Calculated properties

According to DFT-HSE06, the Ru_{Ti} defect in rutile titanium dioxide [No. 136] (charge 0, spin 1, about D2h symmetry, nucleus: Ti with 6 O at 1.91 to 1.99 Å, 2.93 Å from the atom with the most spin, mean of 2 alike) (remark: not checked against measurements; the sign means little, as η is near 1) has a quadrupole coupling eQVzz/h of ⁴⁷Ti of -15.3 MHz and a field-gradient asymmetry η of 0.94.
At the DD-PBE0 on HSE06 geometries level, the Cr_{Ti} defect in tetragonal strontium titanate (charge +1, spin 1/2, about C1 symmetry, nucleus: Ti with 6 O at 1.83 to 2.09 Å, 3.94 Å from the atom with the most spin) (remark: not checked against measurements; some of the distortion may be the host's own; the sign means little, as η is near 1) shows a quadrupole coupling eQVzz/h of ⁴⁷Ti of -3.28 MHz.
At the DFT-HSE06 level, the Ti_{Ga}–Zn_{Ga} complex in monoclinic gallium oxide (charge +1, spin 1/2, on the Ga site with 4 O at a mean 1.84 Å and the Ga site with 6 O at a mean 2.00 Å, about C1 symmetry, nucleus: Ti with 6 O at 1.81 to 2.14 Å, part of the defect, 4.65 Å from the atom with the most spin) (remark: not checked against measurements) shows a quadrupole coupling eQVzz/h of ⁴⁷Ti of 28.6 MHz and a field-gradient asymmetry η of 0.81.
At the r2SCAN on HSE06 geometries level, the O_{N}–Ti_{Al} complex in aluminum nitride (charge +1, spin 1/2, about Cs symmetry, nucleus: Ti with 3 N at 1.94 to 2.07 Å and 1 O at 2.10 Å, part of the defect and with the most spin) (remark: not checked against measurements) shows a quadrupole coupling eQVzz/h of ⁴⁷Ti of -26.9 MHz.
At the PBEsol on HSE06 geometries level, the Si_{N}–Ti_{Si} complex in beta-silicon nitride (charge +3, spin 1, on the N site with 3 Si at a mean 1.74 Å, about Cs symmetry, nucleus: Ti with 6 N at 2.47 to 2.61 Å and 3 Si at 2.71 to 2.80 Å, part of the defect and with the most spin) (remark: not checked against measurements) shows a quadrupole coupling eQVzz/h of ⁴⁷Ti of 19.1 MHz.
According to PBEsol on HSE06 geometries, the Ti_{Hf} defect in polar orthorhombic hafnium oxide [No. 29] (charge -2, spin 1, about C1 symmetry, nucleus: Ti with 7 O at 2.15 to 2.40 Å, part of the defect and with the most spin) (remark: not checked against measurements; the electron may be partly the host's own) has a quadrupole coupling eQVzz/h of ⁴⁷Ti of -25.1 MHz.